DFT results

Task: estimate the transition-state theory on optB88-vdW//r2SCAN+rVV10 (no better than guessing on published processes) result for the initial uptake of WCl5 after the inhibitor (dimethylamino)trimethylsilane (100 Pa; a layer with a one-molecule gap in each cell wherever it stays) on bare W(110) surface relative to amorphous SiO2 with 4.1 OH nm⁻² (at 10 Pa precursor) (remark: r2SCAN+rVV10 missed its lab check on sticking probabilities; first steps on ideal surfaces, not a film's selectivity; one patch of a glass that a learned potential made; the slab has a lower form; this approach missed its lab check on selectivity; uptake on W(110) may be too high).
Answer: log10 of the relative uptake rate on W(110) versus SiO2 at 250 °C 3.0